Calculated properties

According to LDA, germanium-site silicon in AlCoGe (P4/nmm) (1 of 8 replaced) (remark: doubtful: it includes the strain energy of another functional's geometry) has an energy of substitution of -0.40 eV.
According to HSE06, the (010) surface of Ga2InP2Sb (Cm) (slab thickness = 8.2 Å) has an E_surf of 0.60 J m-2.